Within r2SCAN+rVV10, Sn(NMe2)4 adsorbed on Ge(100)-(2×1), with one OH and one H on each dimer, and every OH on the same side of the row (adsorbed without dissociation, 0.78/nm²) (remark: at best metastable, as a reacted form is lower in r2SCAN+rVV10) is found to have a shortest interfacial Sn-O bond, adsorbate Sn to substrate O of 2.63 Å, a shortest donor-H-to-acceptor distance in O-H···N hydrogen bonds from the surface of 1.67 Å, a largest Δr(Sn–N) upon adsorption of 0.065 Å and a largest Δr(C–N) upon adsorption of 0.016 Å.